DFT results

Within vdW-DF2, v<sub>Mg</sub><sup>0</sup> in In<sub>7</sub>Mg<sub>2</sub>Ba<sub>3</sub> [C2/m] (36-atom cell, from the pure elements) (remark: doubtful: it includes the strain energy of another functional's geometry) is found to have a formation energy of -0.13 eV.

Au<sub>Pd</sub><sup>0</sup> in In<sub>8</sub>AuPd<sub>6</sub> [R-3] (30-atom cell, from the pure elements) was studied in WC (remark: doubtful: it includes the strain energy of another functional's geometry), where its formation energy equals 0.55 eV.

Pb<sub>Se</sub><sup>0</sup> (next to 2 Pb and 4 Sn) in Sn<sub>4</sub>PbSe<sub>5</sub> [C2/m] (30-atom cell, from the pure elements) was studied in DFT-LDA (remark: doubtful: it includes the strain energy of another functional's geometry), where its formation energy equals 2.01 eV.

Mo<sub>Ga</sub><sup>0</sup> (10-fold site) in Ga<sub>5</sub>MoSc<sub>2</sub> [I4mm] (32-atom cell, from the pure elements) was studied in N12 (remark: doubtful: it includes the strain energy of another functional's geometry), where its formation energy equals 0.94 eV.

A neutral Al vacancy (next to 6 Al, 4 Ti and 2 Zr) in ZrTi2Al5 [C2/m] (32-atom cell, from the pure elements) was studied in MACE-MPA-0 (machine-learned potential), where its formation energy equals 2.28 eV.

Ge<sub>i</sub><sup>0</sup> in SnGeS<sub>2</sub>Se<sub>2</sub> [P3m1] (24-atom cell, from the pure elements) was studied in r²SCAN+D3(BJ), where its formation energy equals -0.16 eV.

Within HSE06 hybrid DFT, K<sub>Au</sub><sup>0</sup> in Bi<sub>2</sub>AuK<sub>5</sub> [R-3m] (32-atom cell, from the pure elements) (remark: doubtful: it includes the strain energy of another functional's geometry) is found to have a formation energy of 1.59 eV.

A neutral Cl vacancy in Ag2RhCl6 [R-3] (36-atom cell, from the pure elements) was studied in r²SCAN+D3(BJ), where its formation energy equals 1.52 eV.